First-principles data

Calculations on a (0001)-oriented Mg3Au surface (P63/mmc) (8.6 Å thick film) with PET-OMAD-S (machine-learned potential) yield a surface energy of 0.87 J/m2. Calculations on a (100)-oriented BaCdSbF surface (P4/nmm) (9.3 Å thick film) with r2SCAN+D3(BJ) (remark: doubtful: it includes the strain energy of another functional's geometry) yield a surface energy of 0.68 J/m2. Calculations on a (001)-oriented B1 InN surface (14.0 Å thick film) with optB88-vdW yield a surface energy of 1.01 J/m2. With GGA-PBE, we obtain for the (11-20) surface of AlBAs2 (R3m) (9.1 Å film) (remark: doubtful: it includes the strain energy of another functional's geometry) a surface energy of 0.49 J/m2.